Calculations on the band of the rock of CH3 bonded to Si (mixed with the motion of the slab's own bonds; 4 modes per cell) at the reacting site before the step O-H* + SiMe3(NMe2) → O-SiMe3* + HNMe2 on (101)-oriented α-cristobalite SiO₂ with 2.4 O–TMS and 2.4 OH surface groups per 100 Å² (1.6 nm² cell) with r2SCAN+rVV10 (remark: such values missed their lab check in r2SCAN+rVV10; one of several forms of this termination; less sure, as it couples to atoms that were held) yield an intensity-weighted harmonic frequency ΣI_iω_i/ΣI_i of 790 1/cm and an ω_harm (D in place of H) of 670 1/cm.